Computed values

r2SCAN meta-GGA run on Ru (101̄1) grain boundary finished: specific grain-boundary energy = 0.571 J/m2, GB excess volume = 0.0591 angstrom, resistance-area product = 0.2857 fΩ m²